{"compound": "(Lu, Ta)-codoped t-HfO2 (P42/nmc) with dopants on 12.5% and 12.5% of cation sites, respectively", "system": "stress-free, Hf24Lu4Ta4O64 SQS supercell, one configuration", "method": "DFT-PBEsol", "remark": "the same calculation in r2SCAN+rVV10 missed its lab check", "energy relative to the polar orthorhombic Pca2_1 phase [meV per formula unit]": 37.2}
{"compound": "RuSb", "space_group": "No. 62", "method": "LAK", "remark": "not checked against measurements", "total Fermi surface area, summed over both spins [Å⁻²]": 24.5, "Fermi velocity averaged over the Fermi surface [×10⁵ m/s]": 3.78, "g(EF), electronic density of states per atom at the Fermi level [states/(eV atom)]": 0.927}
{"compound": "a C dangling bond (backed by three Si) near the interface of SiO2 on the polar faces of 4H-SiC", "system": "0.8 Å into the 4H-SiC from interface 2, the C face, (000-1), of 4H-SiC against SiO2, total charge 0, reaction: among the atoms of C• + HCl, a step that breaks Cl-H and forms Si-Cl and O-H", "method": "HISS", "remark": "one path at one site in one model; not checked against measurements", "total-energy change from initial to final state [eV]": 1.31}
{"compound": "low-density a-InGaZnO4 model with ρ = 5.53 g·cm⁻³", "system": "O atom (bonded to 1 In, 1 Ga and 2 Zn; 3.51 Å from the defect) at interstitial H (charge +1; as a hydroxyl; nearest metals In at 2.6 Å, In at 2.6 Å, Ga at 2.8 Å, Zn at 3.1 Å and In at 3.1 Å)", "method": "LAK on r2SCAN geometries", "remark": "such values missed their lab check; a learned potential made the glass; includes a lasting rearrangement of the glass", "¹⁷O quadrupole coupling constant (C_Q) [MHz]": 2.95}
{"compound": "GeCl2⁻ formation by electron attachment to gas-phase GeOCl2 with loss of a neutral oxygen atom", "method": "CCSD(T)//ωB97X-D3(BJ)", "remark": "not checked against measurements", "Eth (thermochemical, 0 K) [eV]": 1.99}
{"compound": "CH3NH2 adsorbed on Si-terminated tetragonal WSi2(112)", "method": "detailed balance with unit sticking on r2SCAN+rVV10//rev-vdW-DF2", "remark": "the same calculation in rev-vdW-DF2 missed its lab check on binding energies", "base-10 logarithm of the desorption rate constant in s⁻¹ at 200 °C": 2.2, "base-10 logarithm of the desorption rate constant in s⁻¹ at 300 °C": 4.7, "base-10 logarithm of the desorption rate constant in s⁻¹ at 400 °C": 6.4}
{"compound": "the aqueous oxidation of the Ge-H bond of Ge(SiH3)F2-H (a cluster model of SiGe) by H2O2", "system": "3 further explicit waters, etchant at 1 mol/L, multistep oxidation", "method": "LC-ωPBE-D3(BJ)/SMD//B3LYP-D4", "remark": "this method missed its lab check; ωB97M-V's barriers for Ge and SiGe are far above those from measured etch rates", "ΔG‡(25 °C, largest rise from reactants or any earlier minimum) [kJ/mol]": 154.0, "log10 of the Eyring rate constant per bond (s⁻¹) at 25 °C and 1 M etchant": -14.2}
{"compound": "a-SiO2 slab with 4.1 surface OH per nm²", "system": "MoO2Cl2 adsorbed on a full inhibitor layer of (3-aminopropyl)triethoxysilane (bound by APTES + H* → SiC7H18NO2* + C2H6O; 1.4 per nm²), less one molecule per cell,, cell footprint 1.45 nm²", "method": "optB88-vdW//r2SCAN+rVV10", "remark": "not checked against measurements; one patch of a glass that a learned potential made; the slab has a lower form", "molecular adsorption energy (negative if bound) [eV]": -1.22}
{"compound": "amorphous ZrO2 film with TiN(001) top and bottom electrodes and 5.2 × 10¹⁴ cm⁻² of extra oxygen", "system": "Zr atom (bonded to 7 O at 2.05 to 2.29 Å; 3.6 Å into the amorphous ZrO2 from the electrode's outer plane) in a stack", "method": "PBEsol ΔSCF on r2SCAN geometries", "remark": "atoms' shifts narrowly missed their lab check; one small model of the interface; the oxide's binding energies are probably too high", "Fermi-referenced Zr 3d binding energy of the solid minus the vacuum-referenced value for ZrF4 gas [eV]": -9.33}
{"compound": "aqueous conversion of [Hf(O2)(OH)3(H2O)2]⁻ (distorted pentagonal bipyramidal, singlet, ligand bound by 2 O) to [Hf(O2)(OH)3(H2O)]⁻ (trigonal prismatic, singlet, ligand bound by 2 O)", "system": "balanced by liquid water; ligand, in any protonation state: peroxide", "method": "ωB97M-V/SMD//B3LYP-D4 with no outer waters", "remark": "not checked against measurements", "Gibbs energy change under standard-state conditions at 25 °C [kJ/mol]": 5.9}
{"compound": "thermal ALD of Ni2Si on Ni-terminated δ-Ni2Si(100) (axes b < a < c) from Ni(tmeda)Cl2, then Si2Cl6, then H2", "system": "doses: 10 Pa for 2 s then 100 Pa for 10 s then 100 Pa for 10 s, with 5 s purges, tmeda: tetramethylethylenediamine", "method": "a mean-field microkinetic model on RPBE//rev-vdW-DF2 (worse than guessing on published processes)", "remark": "this model missed its lab check; growth from the precursor alone may be false; the model has no sink for the precursor's carbon, so any that stays limits growth; the precursor may be bound too weakly, as this method favours another spin; self-limited growth, off the film's composition", "net number of Ni atoms deposited per unit area per cycle at 200 °C [atoms/nm²]": 2.3, "net number of Si atoms deposited per unit area per cycle at 200 °C [atoms/nm²]": 0.00, "net number of Ni atoms deposited per unit area per cycle at 300 °C [atoms/nm²]": 2.7, "net number of Si atoms deposited per unit area per cycle at 300 °C [atoms/nm²]": 0.00, "net number of Ni atoms deposited per unit area per cycle at 400 °C [atoms/nm²]": 2.2, "net number of Si atoms deposited per unit area per cycle at 400 °C [atoms/nm²]": 0.00}
{"compound": "Co at the Σ9 symmetric tilt grain boundary with [1-10] tilt axis and (221) habit plane in fcc Cu", "system": "1 solute atom per 0.77 nm²", "method": "DFT (r2SCAN)", "remark": "not checked against measurements", "E(solute at its most stable site on either fracture surface) − E(solute on a substitutional site in bulk Cu) [eV]": 0.00}
{"compound": "pseudomorphic Ni on bare cubic TaN(100)", "method": "DFT-PBEsol", "remark": "the same calculation in r2SCAN+rVV10 missed its lab check on wetting; depends on the slab's thickness, as the crystal is unstable; a soft, vacancy-free slab, unlike the real crystal; the slab's layers can slide, which moves energies by 0.2 eV", "ΔE per atom for adding monolayer 1 from unstrained bulk metal (< 0 for wetting) [eV]": 0.75, "difference in surface energy between the 1 ML-covered and clean substrate, film atoms referenced to the bulk metal [J/m2]": 1.24, "adsorption energy per atom of the first monolayer, free-atom reference (positive = exothermic) [eV]": 4.71}
{"compound": "amorphous In-Ga-Zn oxide (In:Ga:Zn = 2:2:1)", "system": "O atom (bonded to 1 In and 2 Ga at 1.83 to 2.32 Å), defect-free, quenched sample 1", "method": "DFT (r2SCAN)", "remark": "such values missed their lab check; a learned potential made the glass", "¹⁷O quadrupole coupling constant (C_Q) [MHz]": 5.00, "quadrupole asymmetry parameter η": 0.45}
{"compound": "regular Si-O bond near the interface of SiO2 on Si(001)", "system": "0.7 Å into the amorphous SiO2 from interface 1, total charge 0, reaction: among the atoms of Si-O + H2O, a step that breaks O-H and forms Si-O and O-H", "method": "HISS", "remark": "one path at one site in one model; the reactants have a lower arrangement; not checked against measurements", "initial-state energy relative to the isolated neutral site and gas-phase H2O [eV]": 0.36}
{"compound": "reaction of adsorbed Al(CH3)3 with adsorbed MoCl5 to form adsorbed Al(CH3)3Cl and MoCl4 on Mo(110)", "method": "RPBE//rev-vdW-DF2", "remark": "this method puts whole depositions too far uphill; a pose with a barely broken bond is lower", "reaction energy with each species adsorbed separately [eV]": -0.64}
{"compound": "gas-phase dissociative ionization e⁻ + ZnH(NEtMe) → Zn(NEtMe)⁺ + H + 2 e⁻", "method": "CCSD(T)//ωB97X-D3(BJ)", "remark": "not checked against measurements", "Eth (thermochemical, 0 K) [eV]": 10.82}
{"compound": "gaseous TiCl", "system": "name: titanium monochloride", "method": "ωB97X-D3(BJ)", "zero-point energy correction [eV]": 0.025, "harmonic wave number ν̃_harm [cm^-1]": 407}
{"compound": "amorphous phase of In-Ga-Zn-O with 1:3:2 cation stoichiometry", "system": "O atom (bonded to 1 In and 2 Ga at 1.85 to 2.23 Å), undefected host, quenched structure no. 2", "method": "DFT (r2SCAN)", "remark": "such values missed their lab check; a learned potential made the glass", "¹⁷O quadrupole coupling constant (C_Q) [MHz]": 4.84, "quadrupole asymmetry parameter η": 0.41}
{"compound": "F-covered Al(111) (0.9 F atoms per nm² on the terrace)", "system": "etch step *AlF + *F → AlF2(g) (the Al is an adatom, and takes F from the terrace), simulation cell with a 1.10 nm² cross-section parallel to the surface", "method": "RPBE//r2SCAN+rVV10", "remark": "not checked against measurements; the open-shell product is less sure; the saddle may be that of another motion", "effective barrier including desorption, defined as the largest rise from any state to a later state [eV]": 1.70}
{"compound": "2H-WSe2", "system": "H_i–P_Se center, 2H, expt. lattice, q = 0, defect point group C_3v", "method": "RPBE", "P-H bond distance at the defect site [Å]": 1.415}
{"compound": "bixbyite-type Y2O3(111) with 6.2 HF per nm² adsorbed on the clean surface", "system": "simulation cell with a 1.94 nm² cross-section parallel to the surface", "method": "HSE06//r2SCAN+rVV10", "remark": "a rebuilt layer, which a real surface needn't reach", "shift of the vacuum level from the unmodified surface, relative to the potential deep in the slab [eV]": -1.21}
{"compound": "amorphous In-Ga-O with In:Ga = 2:1", "system": "In atom (bonded to 5 O and 1 H; to 5 O without the defect; 2.43 Å from the defect) at interstitial H (charge -1; as H on metal; nearest metals In at 1.9 Å, In at 2.0 Å, In at 2.4 Å, Ga at 2.7 Å and Ga at 3.2 Å)", "method": "LAK on r2SCAN geometries", "remark": "such values missed their lab check, which had only other elements; a learned potential made the glass; usually not the lowest form at this charge", "C_Q (e²qQ/h) of ¹¹⁵In [MHz]": 261}
{"compound": "V_Se–V_Se (adjacent, same plane) in free-standing 1T-ZrSe2 monolayer", "method": "hybrid DFT (HSE06)", "remark": "depends on the cell's size; not checked against measurements", "pair binding energy (neutral pair from neutral constituents, > 0 is attractive) [eV]": -0.22}
{"compound": "rupture of the Si–Si bond in Si(SiH3)(OH)2-SiH3 (a cluster representing silicon) by hydrolysis in aqueous medium with HF as promoter", "system": "adduct-free direct pathway, 1 M etchant, 3 added explicit waters", "method": "PBE0-D3(BJ)/SMD//B3LYP-D4", "remark": "this method missed its lab check", "ΔG‡(25 °C, largest rise from reactants or any earlier minimum) [kJ/mol]": 95.5, "log10 of the Eyring rate constant per bond (s⁻¹) at 25 °C and 1 M etchant": -3.9}
{"compound": "the reaction H2* → 2 H* on Ru(0001) precovered with 11.8 O per nm²", "system": "1.02 nm² cell", "method": "harmonic transition-state theory on r2SCAN+rVV10//rev-vdW-DF2", "remark": "the same calculation in rev-vdW-DF2 missed its lab check on clean surfaces' barriers", "log10 of the backward rate constant in site⁻¹ s⁻¹ at 300 °C and unit coverages": 9.2, "log10(sr) at 300 °C, with sr the reactive sticking coefficient without blocking by the layer": -1.8}
{"compound": "interstitial O in amorphous In2O3", "system": "at a site where it rests at charge 0 as a peroxide ion, with O bonded to In at 2.16 Å, In at 2.22 Å, and O bonded to In at 2.11 Å, In at 2.33 Å, In at 2.53 Å", "method": "hybrid DFT (HSE06)", "remark": "a learned potential made the glass; not checked against measurements, and a related check on crystals missed; a single hole may be bound too weakly; one site in one model", "defect correlation energy U_eff [eV]": -0.73}
{"compound": "the reaction SiH3N(CH3)2* → N(CH3)2* + SiH3* on Si-terminated ZrSi2(021) (axes c < a < b)", "method": "RPBE//rev-vdW-DF2", "remark": "the path may rise further; only an estimate, as no saddle converged; the reactant is unbound in this method, so this means little", "activation energy from the adsorbed reactant [eV]": 0.17}
{"compound": "Al2Y", "space_group": "No. 227", "system": "0.2 at% Al above stoichiometry", "method": "RPBE + dilute-defect thermodynamics", "remark": "the same calculation in r2SCAN missed its lab check on diffusion in compounds", "Q_eff (E_f + Em) for diffusion via Al vacancies at 300 °C [eV]": 2.85, "Q_eff (E_f + Em) for diffusion via Y vacancies at 300 °C [eV]": 1.10, "Arrhenius activation energy of Al antisite-vacancy pair diffusion at 300 °C, including defect formation and migration [eV]": 1.96, "Arrhenius activation energy of Y antisite-vacancy pair diffusion at 300 °C, including defect formation and migration [eV]": 6.24, "effective activation energy for divacancy-mediated diffusion at 300 °C (formation + migration) [eV]": 3.12, "effective activation energy for diffusion via the Al interstitial at 300 °C (formation + migration) [eV]": 3.25}
{"compound": "2×1 reconstruction of the clean Si(001) surface", "system": "reaction SiH3CH3(g) → SiH2CH3* + H* (dissociative adsorption) at neighbouring atoms of two dimers in one row (bare Si and bare Si), cell cross-section 2.36 nm² parallel to the surface", "method": "transition-state theory on r2SCAN+rVV10", "remark": "this method missed its lab check on barriers; a state with two lone dangling bonds may have a lower, spin-polarized form", "log10 k (s⁻¹) for barrier crossing from the adsorbed state, 800 °C": 10.2, "log10 k (s⁻¹) for barrier crossing from the adsorbed state, 1000 °C": 10.6}
{"compound": "aqueous-phase [PdCl2(H2O)2]", "system": "square planar, S = 0", "method": "ωB97M-V/SMD//B3LYP-D4 with no outer waters", "IAO partial charge of Pd [e]": 0.83, "average IAO charge per Cl ligand [e]": -0.57, "mean q_IAO per H₂O ligand [e]": 0.16, "highest IAO charge on any H atom [e]": 0.445}
{"compound": "SnNb3S6", "space_group": "No. 193", "system": "r2SCAN lattice parameters and atomic positions", "method": "LAK + Boltzmann transport with a constant mean free path", "remark": "the same calculation in r2SCAN missed its lab check; so anisotropic that a polycrystal's value can lie far from the mean; numerically unsure, as it hardly conducts in one direction", "ordinary Hall coefficient R0 at 295 K in a weak field parallel to a (negative for electron-like carriers) [×10⁻¹⁰ m³/C]": 14.6, "initial slope dρ_H/dB of the ordinary Hall resistivity at 295 K for B ∥ c (negative if electron-like) [×10⁻¹⁰ m³/C]": 16.0, "direction-averaged ordinary low-field Hall coefficient RH at 295 K (negative for electrons) [×10⁻¹⁰ m³/C]": 15.1}